formula; space group; system; method; remark; result
24R-silicon carbide; R3m; copper substituting for silicon (CuSi) (site 5 of 8), 12.5% Cu; r2SCAN+D3(BJ)-ATM; -; calculated E_gap (HOMO-LUMO) 0.000 eV
Bi2S2Se; Immm; (100) surface, 12.2 Å film; HSE06 hybrid DFT; doubtful: the cells may differ in a second way, such as a distortion that only some of them made, so their differences needn't come from the stated change; specific surface energy 0.2 J m-2
CrPPt5; P4/mmm; -; OFR2; -; "N(E) within ~0.4 eV of E_F 0.712 states/eV per atom; spin polarization near E_F 66.05 %; maximum site-projected spin moment 3.235 μB"
BiPt2Y2; P4/mbm; (100) facet, 11.8 Å film; HSE03+SOC; -; N(E) within ~0.2 eV of E_F 0.393 states/eV per atom
AlGaNP; Pmn21; -; HSE06 hybrid DFT; -; "calculated width of the largest electronic gap close to E_F 0.563 eV; calculated E_gap (HOMO-LUMO) 0.563 eV"
Al2Co3W; P4/mmm; -; EAM (force field); doubtful: it relaxed to a cell whose proportions differ from the given one's by over 8%; min. optical phonon freq. at Γ (imag. as negative) 86.11 cm-1
Y2CF2; P-3m1; (11-20) surface, 10.9 Å film; HSE03+SOC; -; electron affinity χ 1.6 eV
Sb3Sc2Y; I4/mmm; -; HSE06 hybrid DFT; -; N(E) within ~0.2 eV of E_F 0.101 states/eV per atom